Q: What does r2SCAN+rVV10 give for RuV2O7 (P21/c)?
A: The maximum atomic magnetic moment μ$_{max}$ is 0.85 μB, the magnetisation μ$_{0M}$ is 0.00 T and the energy gain of the FM state over the most stable alternative spin configuration is -65 meV per magnetic atom.

Task: estimate the r2SCAN+U result for B$_{2}$O$_{6}$V$_{3}$ (Pnnm).
Answer: maximum atomic magnetic moment μ$_{max}$ 2.25 μB, magnetisation μ$_{0M}$ 0.00 T and energy gain of the FM state over the most stable alternative spin configuration -78 meV per magnetic atom

Task: estimate the DFT (r2SCAN) result for Cu$_{5}$Zr$_{3}$ (Cmcm).
Answer: average volume per atom 16 A^3/atom

Task: estimate the r2SCAN+rVV10 result for Ca3Y2Bi3 (P63/mcm).
Answer: volumetric mass density 6.25 g cm⁻³, E$_{hull}$ (compound itself excluded from the hull) 73 meV/atom, cohesive energy (E$_{coh}$) 3.78 eV/atom and Fermi-level density of states 0.55 per eV per atom

Task: estimate the DFT (r2SCAN) result for Fe$_{3}$Ni$_{2}$Te$_{3}$ (Cmcm).
Answer: volumetric mass density 7.76 g cm⁻³, E$_{hull}$ (compound itself excluded from the hull) 294 meV/atom, cohesive energy (E$_{coh}$) 3.62 eV/atom and Fermi-level density of states 0.51 per eV per atom

Task: estimate the DFT (r2SCAN) result for GaGdO$_{2}$ (Pmmn).
Answer: E$_{form}$ -2.6 eV/atom

Task: estimate the r2SCAN+rVV10 result for AgP$_{3}$Ru$_{2}$ (Pm).
Answer: average volume per atom 15 A^3/atom

Task: estimate the DFT (r2SCAN) result for BaO$_{6}$PdSc$_{2}$ (P2$_{1}$/c).
Answer: volumetric mass density 5.41 g cm⁻³, E$_{hull}$ (compound itself excluded from the hull) 113 meV/atom and cohesive energy (E$_{coh}$) 5.77 eV/atom